When the (110) surface of LaPt (#225) (16.8 Å slab) is calculated with sX-LDA, the workfunction is 3.34 eV.
When a (001) thin film of Rh4Pd (≈14-Å-thick layer, film plane {110} in the underlying cubic frame, outermost Rh exchanged for Ir) is calculated with DFT-PBEsol, the workfunction is 5.26 eV.
We ran optB86b-vdW on a (001) thin film of TiTaSn (t ≈ 7 Å, outermost Sn atoms replaced with Pb) and found that its workfunction is 4.10 eV.
When the (110) surface of CaMgLa2 (P4/mmm) (11.3 Å film) is calculated with r²SCAN+D3(BJ)-ATM, the workfunction is 2.93 eV.
We ran DFT-PBEsol on the (10-11) surface of MgNi2In4 (#166) (3.7 Å slab) and found that its workfunction is 4.00 eV.
When the (110) surface of Ca5Pd4Ag (P4/mmm) (9.9 Å film) is calculated with DFT-PBEsol, the workfunction is 3.00 eV.
We ran r²SCAN+SOC on the (0001) surface of Mo3InS3 (#176) (8.8 Å slab) and found that its workfunction is 4.56 eV.
We ran r²SCAN+D3(BJ) on the (001) surface of CaLaSi2 (#63) (6.6 Å slab) and found that its workfunction is 3.54 eV.
When the (11-20) surface of BaCuSi (#187) (10.3 Å slab) is calculated with DFT-PBEsol, the workfunction is 2.96 eV.
When the (110) surface of Sc4Ni2GaGe4 (#12) (3.8 Å slab) is calculated with HSE12s, the workfunction is 3.69 eV.
When a (0001) thin film of Pd3Cu (thickness ≈ 9 Å) is calculated with AM05, the workfunction is 5.15 eV.
We ran DFT (r2SCAN) on the (100) surface of Nb8Ni (#139) (19.1 Å slab) and found that its workfunction is 3.61 eV.